TASK run on MgCd2SSe2 (space group Cmc21), (010) surface, 3.6 Å film finished: CBM depth below vacuum = 2.25 eV
rev-vdW-DF2 run on La₄InTe₃ (space group I4/mmm, No. 139), Pb_In defect, 1 out of 4 finished: DOS within ~0.4 eV of EF = 0.440 states/eV per atom
DFT-PBEsol run on Nb2GaN (space group P63/mmc), neutral B interstitial, 32-atom cell finished: maximum host-atom displacement = 0.280 Å
MS-PBEl run on Mg₃S₂Se (space group Immm, No. 71), (100) face, t_film = 7.4 Å finished: surface energy = 0.75 J/m2
DFT-r2SCAN run on ZrCuGe (space group Pnma, No. 62), (001) face, t_film = 11.0 Å finished: computed bandgap energy = 0.00 eV
DFT-PBEsol run on Hf₃Mo₂Pd (space group Cmmm, No. 65), neutral Va_Hf defect (14-fold site), supercell size: 24 atoms finished: DOS within ~0.4 eV of EF = 0.968 states/eV per atom
DFT-r2SCAN run on Y₅BSe₄ (space group I4/m, No. 87) finished: unit-cell edge length a = 9.044 Å, lattice parameter c = 5.689 Å
vdW-DF-cx run on hexagonal Ni₃In, Al_In defect, 1 out of 6 finished: DOS within ~0.4 eV of EF = 1.190 states/eV per atom, spin polarisation near the Fermi level = -16.20 %, largest local spin magnetic moment μ_spin = 0.155 Bohr magnetons
r2SCANh run on Sr₂FeAsO₆ (space group I4/m, No. 87), Mn_Fe defect, 1 out of 4 (remark: not the ground state) finished: computed maximum gap around the Fermi energy = 1.542 eV, computed E_gap (HOMO-LUMO) = 1.542 eV, total magnetization of the cell = 19 Bohr magnetons, largest local spin magnetic moment μ_spin = 4.102 Bohr magnetons
DFT-HSE06 run on BaCa₃Pd (space group P6₃/mmc, No. 194), (101̄0) face, t_film = 14.1 Å finished: computed bandgap energy = 0.00 eV
HSE06+D3 run on MgCd₃Sn₂O₆ (space group Pm, No. 6), neutral Cd_Sn defect (site 2 of 2), supercell size: 24 atoms finished: average outward relaxation of the first-neighbor shell around the defect = 0.164 Å, maximum host-atom displacement = 0.278 Å
DFT (LDA) run on RbK2P (space group Fm-3m), (110) surface, 16.8 Å film finished: CBM depth below vacuum = 2.46 eV